- tetragonal LuIn2Al (P4/mmm, no. 123): PBEsol shear modulus (Hill average) 37.11 GPa, Young's modulus (Hill average) 94.51 GPa, elastic constant C11 116.9 GPa, elastic constant C12 43.85 GPa, elastic constant C13 47.40 GPa, elastic constant C33 114.4 GPa
- rock-salt cesium chloride (Fm-3m, no. 225): PBEsol static permittivity 6; vs expt.: CsCl (Pm-3m): static permittivity 7.2 (infrared reflectivity oscillator fit)